Task: estimate the r²SCAN result for the Σ5 (210)[001] symmetric tilt grain boundary in β-Sn (remark: not checked against measurements).
Answer: bulk cleavage energy on the grain boundary planes 1.01 J/m²

Task: estimate the r²SCAN result for the (-121) twin boundary in the monoclinic phase of ZrO2 (remark: not checked against measurements).
Answer: bulk cleavage energy on the grain boundary planes 3.57 J/m²

Task: estimate the r²SCAN result for the Σ41 (910)[001] symmetric tilt grain boundary in bcc Ta (remark: not checked against measurements).
Answer: bulk cleavage energy on the grain boundary planes 5.50 J/m²

Q: What does r²SCAN give for the Σ3 [1-10] (110)/(114) ATGB in rocksalt TiC (remark: not checked against measurements)?
A: The bulk cleavage energy on the grain boundary planes is 7.29 J/m².

Task: estimate the r²SCAN result for the (22-41) symmetric tilt boundary about the [1-100] axis in hexagonal close-packed Zr (remark: not checked against measurements).
Answer: bulk cleavage energy on the grain boundary planes 3.60 J/m²

Q: What does r²SCAN give for the Σ27 (115)[1-10] symmetric tilt grain boundary in diamond-cubic C (remark: not checked against measurements)?
A: The bulk cleavage energy on the grain boundary planes is 14.45 J/m².

Q: What does r²SCAN give for the fcc Au Σ67(337)/[1-10] symmetric tilt GB (remark: not checked against measurements)?
A: The bulk cleavage energy on the grain boundary planes is 2.04 J/m².

Q: What does r²SCAN give for the Σ11 (332)[1-10] symmetric tilt grain boundary in diamond-cubic Ge (remark: not checked against measurements)?
A: The bulk cleavage energy on the grain boundary planes is 2.49 J/m².